{"compound": "amorphous SiO2 with 4.1 OH per nm²", "system": "dicarbonyl(methylcyclopentadienyl)(nitrosyl)molybdenum adsorbed on a full inhibitor layer of (dimethylamino)trimethylsilane (bound by SiMe3(NMe2) + H* → SiC3H9* + C2H7N; 2.8 per nm²), less one molecule per cell,, 1.45 nm² cell", "method": "r²SCAN+rVV10", "remark": "one patch of a glass that a learned potential made; the slab has a lower form", "closest H···O contact, H of the molecule to O of the surface [angstrom]": 2.41, "vertical distance of the precursor's Mo above the undisturbed layer's highest heavy atom [angstrom]": 1.1, "Bader net charge of the adsorbate [e]": -0.01}
{"compound": "amorphous HfO2 with 6.7 OH/nm²", "system": "reaction O-H* + HfCl4 → O-HfCl3* + HCl at a full inhibitor layer of imidazole (bound by imidazole + OH* → C3H3N2* + H2O; 3.3 per nm²), 1.19 nm² cell, gas at 10 Pa", "method": "transition-state theory on optB88-vdW//r²SCAN+rVV10", "remark": "not checked against measurements; an unconfirmed saddle; one patch of a glass that a learned potential made; with estimated vibrations", "E_a(from adsorbed state, 250 °C) in the Arrhenius rate law [eV]": 1.28, "log10(k/s⁻¹) from the adsorbed state at 250 °C": 0.8, "log10 of the backward rate constant (s⁻¹) at 250 °C": 9.1}
{"compound": "bare ruthenium(0001)", "system": "reaction RuO4 → RuO3* + O* at a full inhibitor layer of (dimethylamino)dimethyl(octyl)silane (bound by SiMe2(nOct)(NMe2) → SiC12H28N* + ½ H2; 1.9 per nm²), less one molecule per cell,, 1.57 nm² cell, gas at 10 Pa", "method": "transition-state theory on r²SCAN+rVV10", "remark": "not checked against measurements; the reference layer relaxed to a lower form; with estimated vibrations", "log10(r_net / s⁻¹) per site at 150 °C, competing reactions neglected": 4.3, "log10(r_net / s⁻¹) per site at 250 °C, competing reactions neglected": 4.3, "log10(r_net / s⁻¹) per site at 350 °C, competing reactions neglected": 4.2}
{"compound": "bare copper(111)", "system": "reaction [C6H6N]* + Ta(NtBu)(NMe2)3 → NMe2* + [C6H6N]Ta(NtBu)(NMe2)2 (Ta(NtBu)(NMe2)3 = (tert-butylimido)tris(dimethylamido)tantalum) at a full inhibitor layer of aniline (bound by aniline → C6H6N* + ½ H2; 5.4 per nm²), 1.48 nm² cell, gas at 10 Pa", "method": "transition-state theory on optB88-vdW//r²SCAN+rVV10", "remark": "not checked against measurements; a surface atom is drawn up, over an unknown barrier; an inhibitor lifts off the surface, over an unknown barrier; from a constrained structure, not a true saddle; the products lie above the transition state; with estimated vibrations", "log10(r_net / s⁻¹) per site at 150 °C, competing reactions neglected": -16.1, "log10(r_net / s⁻¹) per site at 250 °C, competing reactions neglected": -12.8, "log10(r_net / s⁻¹) per site at 350 °C, competing reactions neglected": -10.5}